## TiNbSi4 (C2/m), (001) surface, 14.3 Å film
DFT (r2SCAN) results
surface energy σ: 1.6 J m-2

## Ti2Ta2C3 (C2/m), (001) surface, 10.4 Å film
PET-OMAD-S (machine-learned potential) results
surface energy σ: 2.2 J m-2

## La2Cu2O5 (Pbam), (010) surface, 20.8 Å film
hybrid DFT (HSE06) results
remark: doubtful: it includes the strain energy of another functional's geometry
surface energy σ: 0.5 J m-2

## (111) cubic Ga₆NiLa₂ surface (No. 225), 15.3 Å thick film
DFT (PBEsol) results
surface energy σ: 1.2 J m-2